{"compound": "hexagonal Li5Se", "space_group": "#189", "system": "constrained to the Ag5Se lattice", "method": "r²SCAN", "density of states within about 0.2 eV of the Fermi level [states/eV per atom]": 0.308, "Drude plasma energy (mean over directions) [eV]": 2.927, "Drude plasma energy (in the basal plane) [eV]": 2.814, "Drude plasma energy (along c) [eV]": 3.141, "resistivity times mean free path, ρλ (mean over directions) [10⁻¹⁶ Ω m²]": 26.80, "resistivity times mean free path, ρλ (in the basal plane) [10⁻¹⁶ Ω m²]": 29.95}